DFT results

HSE06 ΔSCF on r²SCAN+rVV10 geometries run on silicon (100) surface in the 2×1 reconstruction with one hydrogen atom bonded to each dimer atom, surface Si atom (bonded to H and 2 Si, and to Si of the adsorbate; 0.1 Å above the adsorbate-free surface's top heavy atom; one of 2 alike) beside reacted SiF2 (inserted into a surface Si-Si bond), 0.85 nm⁻² coverage (remark: its lab check passed, but had no case like this; other products may be lower) finished: Si 2p3/2 binding energy (referenced to the vacuum level of the adsorbate-free surface, calibrated to one measured line) = 104.16 eV, Si 2p3/2 relative binding energy (substrate line set to zero) = 0.25 eV
RPBE ΔSCF on r²SCAN+rVV10 geometries run on 0.25 ML O(fcc)/Ir(111)-(2×2), Si atom (bonded to H and 3 Cl, and to O and Ir of the surface) of intact adsorbed SiHCl3, 0.98 nm⁻² coverage (remark: its lab check passed, but had no case like this; partly dissociated, with a bond stretched by over 18%; at best metastable, as a reacted form is lower) finished: Fermi-referenced Si 2p3/2 XPS binding energy calibrated to a single measured peak = 101.04 eV